Computed values

formula, case, theory, remark, result
the reaction Al(CH3)3I* → Al(CH3)3* + I* on Al-terminated Al3Ta(110) precovered with 8.6 C per nm², 1.4 nm² cell, RPBE//rev-vdW-DF2, the surface itself rearranges; the layer rearranges into a lower form than its reference; an adsorbate has partly split; the layer has a lower arrangement that the search missed; counts from the reactant's rearranged layer; may include a further rebuilding of the surface; the saddle is mainly another motion than the bond's breaking, activation barrier from the adsorbed reactant 0.14 eV
the reaction Mo(C6H6)(CO)3* → Mo(cyclo[CCHCHCHCHCH])(CO)3* + H* on Mo(110) precovered with 1.7 C6H6 per nm², 1.75 nm² cell, RPBE//rev-vdW-DF2, "the barrier may be too high, as the path starts above the reactants' lowest state", activation barrier from the adsorbed reactant 2.49 eV; energy of the transition state relative to the gas-phase reactant 0.15 eV
the reaction Pt(CH3C(O)CHC(CH2)O)(acac)* → Pt(acac)* + CH3C(O)CHC(CH2)O* on Pt(111), acac: acetylacetonate, rev-vdW-DF2, this method missed its lab check; DFT didn't follow the whole path; the saddle is mainly another motion than the bond's breaking, activation barrier from the adsorbed reactant 1.10 eV
the reaction CoH(PF3)4* → CoH(PF3)3* + PF3* on Co/Si-terminated CoSi(100) precovered with 14.1 Si per nm², 1.56 nm² cell, RPBE//rev-vdW-DF2, "the reactant is unbound in this method, so this means little", activation barrier from the adsorbed reactant 1.87 eV
N2H4(ad) → 2 NH2(ad) on Ru(0001) (PF3 precoverage: 2.9 nm⁻²), slab area 1.02 × 10⁻¹⁴ cm² per cell, optB88-vdW//rev-vdW-DF2, the same calculation in rev-vdW-DF2 missed its lab check on clean surfaces' barriers, "activation barrier from the adsorbed reactant 0.40 eV; reverse activation barrier from the separately adsorbed products 1.91 eV; energy of the transition state less that on the clean surface, both relative to the gas -0.20 eV"
surface dissociation step CO2* + * → CO* + O* on Al/Ru-terminated RuAl(110), -, r2SCAN+rVV10//rev-vdW-DF2, the same calculation in rev-vdW-DF2 missed its lab check; the slab's lower magnetic state isn't used, activation barrier from the adsorbed reactant 0.15 eV; energy of the transition state relative to the gas-phase reactant -0.65 eV
I transfer to the surface (SiH2I2* → SiH2I* + I*) on the Si-terminated NiSi2(111) slab with a preadsorbed Cl layer of 7.8 atoms nm⁻², slab area 1.15 × 10⁻¹⁴ cm² per cell, optB88-vdW//rev-vdW-DF2, "the same calculation in rev-vdW-DF2 missed its lab check on clean surfaces' barriers; the barrier may be too high, as the path starts above the reactants' lowest state; the surface itself rearranges; the layer rearranges into a higher form than its reference, and a lower one may exist", "activation barrier from the adsorbed reactant 2.82 eV; energy of the transition state relative to the gas-phase reactant 2.36 eV; energy of the transition state less that on the clean surface, both relative to the gas 2.74 eV"
Al–F bond cleavage in Al(CH3CH(CH2)CH3)F* to give Al(CH3CH(CH2)CH3)* and F* on Al-terminated NiAl(100), -, optB88-vdW//rev-vdW-DF2, the same calculation in rev-vdW-DF2 missed its lab check, activation barrier from the adsorbed reactant 0.34 eV
CHCC(O)CHCHCC* → CHCCCHCHCC* + O* on Rh(100), -, optB88-vdW//rev-vdW-DF2, the same calculation in rev-vdW-DF2 missed its lab check, activation barrier from the adsorbed reactant 1.18 eV
H loss from adsorbed SiH2Cl2 to give SiHCl2* and H* on the Ni/Si termination of NiSi(111) after preadsorption of 6.9 Cl atoms nm⁻², slab area 1.16 × 10⁻¹⁴ cm² per cell, rev-vdW-DF2, this method missed its lab check on clean surfaces' barriers, activation barrier from the adsorbed reactant 0.71 eV; energy of the transition state relative to the gas-phase reactant 0.34 eV
surface step cyclo[CH(SiCl3)CHCHCHCH]* → (Cp)* + SiCl3* on the Si-terminated ZrSi2(021) surface (axes c < a < b), -, RPBE//rev-vdW-DF2, -, activation barrier from the adsorbed reactant 1.81 eV; energy of the transition state relative to the gas-phase reactant 1.82 eV
the reaction HCHO* → CH2* + O* on Ir(111) precovered with 7.8 Cl per nm², 1.03 nm² cell, rev-vdW-DF2, "this method missed its lab check on clean surfaces' barriers; the layer rearranges into a higher form than its reference, and a lower one may exist; an adsorbed state may be short-lived; the barrier may be too high, as the path starts above the reactants' lowest state; the search may have missed a lower arrangement of the layer; a lower path, on which other bonds change too, may exist", activation barrier from the adsorbed reactant 2.13 eV
reaction TiCpCl3* → TiCpCl2* + Cl* on Al-terminated Al3Ti(110) precovered with 17.1 Al per nm², slab area 1.4 × 10⁻¹⁴ cm² per cell, r2SCAN+rVV10//rev-vdW-DF2, "the same calculation in rev-vdW-DF2 missed its lab check on clean surfaces' barriers; the path may rise further; only an estimate, as no saddle converged", activation barrier from the adsorbed reactant 0.14 eV; energy of the transition state relative to the gas-phase reactant -0.73 eV
reaction Al(C2H5)3* → Al(C2H5)2* + C2H5* on Al-terminated γ-TiAl(110) precovered with 3.7 N(CH3)2 per nm², slab area 1.37 × 10⁻¹⁴ cm² per cell, optB88-vdW//rev-vdW-DF2, "the same calculation in rev-vdW-DF2 missed its lab check on clean surfaces' barriers; it may split as it lands; the barrier may be far too high, as the path may not begin at the reactant's lowest pose; the layer rearranges into a higher form than its reference, and a lower one may exist; getting through the layer probably has a higher barrier", activation barrier from the adsorbed reactant 0.79 eV
reaction HfHCpCl* → HfCpCl* + H* on Hf/N-terminated HfN(100), -, r2SCAN+rVV10//rev-vdW-DF2, the same calculation in rev-vdW-DF2 missed its lab check, activation barrier from the adsorbed reactant 0.98 eV
"step SiF2N(CH3)2* → N(CH3)2* + SiF2* on the tetragonal polymorph of MoSi2, (110) facet, Mo/Si-terminated", -, r2SCAN+rVV10//rev-vdW-DF2, the same calculation in rev-vdW-DF2 missed its lab check, activation barrier from the adsorbed reactant 1.11 eV
"elementary step Rh(CH2CHCH2)(CO)2(ads) → Rh(CH2CHCH2)(CO)(ads) + CO(ads) on MnP-structured RhSi(011) (cell axes b < a < c) terminated by Si, at Si precoverage of 12.6 nm⁻²", slab area 1.58 × 10⁻¹⁴ cm² per cell, RPBE//rev-vdW-DF2, "an adsorbed state may be short-lived; the barrier may be too high, as the path starts above the reactants' lowest state; the search may have missed a lower arrangement of the layer", activation barrier from the adsorbed reactant 1.19 eV
reaction (Cp)* → cyclo[CCHCHCHCH]* + H* on Ni-terminated δ-Ni2Si(100) (axes b < a < c) precovered with 15.3 Si per nm², slab area 1.05 × 10⁻¹⁴ cm² per cell, RPBE//rev-vdW-DF2, "the surface itself rearranges; the barrier may be too high, as the path starts above the reactants' lowest state", activation barrier from the adsorbed reactant 1.29 eV
the reaction HCl* → Cl* + H* on Al/Rh-terminated RhAl(110) precovered with 8.9 O per nm², 1.01 nm² cell, optB88-vdW//rev-vdW-DF2, "the same calculation in rev-vdW-DF2 missed its lab check on clean surfaces' barriers; the surface itself rearranges; an adsorbed state may be short-lived; only a state on top of the layer, and a chemisorbed one may have been missed; the saddle has no imaginary mode on a rigid slab; may include a further rebuilding of the surface", activation barrier from the adsorbed reactant 0.03 eV
surface dissociation step SiHF* + * → SiF* + H* on Co/Si-terminated CoSi2(110), -, r2SCAN+rVV10//rev-vdW-DF2, the same calculation in rev-vdW-DF2 missed its lab check, activation barrier from the adsorbed reactant 0.12 eV
reaction cod* → cyclo[CH2CH2CHCHCH2CHCHCH]* + H* on Al/Cu-terminated η2-CuAl(001) (axes b < c < a), "cod: 1,5-cyclooctadiene", RPBE//rev-vdW-DF2, -, activation barrier from the adsorbed reactant 1.26 eV; energy of the transition state relative to the gas-phase reactant 0.99 eV
cleavage of Si3H8* into SiH3SiHSiH3* + H* on a NbSi2(10-12) slab terminated by Si and pre-covered by 7.8 CH3 per nm², slab area 1.53 × 10⁻¹⁴ cm² per cell, rev-vdW-DF2, "this method missed its lab check on clean surfaces' barriers; the surface itself rearranges; it may split as it lands; the barrier may be too high, as the path starts above the reactants' lowest state; the layer rearranges into a higher form than its reference, and a lower one may exist; may include a further rebuilding of the surface", activation barrier from the adsorbed reactant 1.44 eV
the reaction TaBr5* → TaBr4* + Br* on Si-terminated TaSi2(10-12) precovered with 13.8 H per nm², 1.53 nm² cell, RPBE//rev-vdW-DF2, "it may split as it lands; the reactant is unbound in this method, so this means little", activation barrier from the adsorbed reactant 0.65 eV
the reaction Cu(iPr-amd)* → Cu* + iPr-amd* on Al-terminated θ-CuAl2(001) precovered with 2.7 CH3CH(CH2)CH3 per nm², "1.83 nm² cell, iPr-amd: N,N'-diisopropylacetamidinate", RPBE//rev-vdW-DF2, the surface itself rearranges; the layer rearranges into a lower form than its reference; counts from the reactant's rearranged layer; the search may have missed a lower arrangement of the layer, activation barrier from the adsorbed reactant 1.02 eV